Simulation summary

compound, symmetry, case, method, remark, result
vanadium(IV) telluride (VTe2), P6_3mc, -, HSE12s, -, largest spin moment on one atom 2.007 μB
CuAgCoBr4, I-4, +3% uniaxial strain along [110], PBEsol+SOC, -, "largest spin moment on one atom 2.324 μB; largest orbital moment on one atom, in size 0.175 μB"
Ti2CoPb, F-43m, -, HSE06, doubtful, largest spin moment on one atom 1.787 μB
Zn2MnI6, P-31m, -, HSE06, -, largest spin moment on one atom 4.527 μB